Computed values

Within GGA-PBE, a neutral V_Al center in InAlN2 (indium aluminum nitride) [Pmc21, orthorhombic] (32-atom cell) is found to have a M_tot per cell of 3 Bohr magnetons and a largest single-site spin moment (m_max) of 0.472 Bohr magnetons.
A Sn_Ga center in Sc2GaAlO6 (scandium gallium aluminum oxide) [R3, rhombohedral] (1 in 4) was studied in revPBE, where its M_tot per cell equals 1 Bohr magnetons and its largest single-site spin moment (m_max) equals 0.336 Bohr magnetons.